Simulation summary

Formula & Theory & Remark & Result \\
\hline
P-4m2 AlInP2 (112) [zincblende (110)]/I-42d zinc germanium arsenide (110) junction, fit 2 & r²SCAN+rVV10 with dielectric-dependent hybrid r²SCAN band edges & not checked against measurements & valence band offset (AlInP2 relative to ZnGeAs2) -0.80 eV; conduction band offset (AlInP2 relative to ZnGeAs2) 0.59 eV \\
P4/nmm PrOBr(001) on Pa-3 RuSe2(100) & r²SCAN+rVV10 with HSE06 band edges & 4f levels left out & valence band offset (PrOBr relative to RuSe2) -1.94 eV; conduction band offset (PrOBr relative to RuSe2) 2.21 eV \\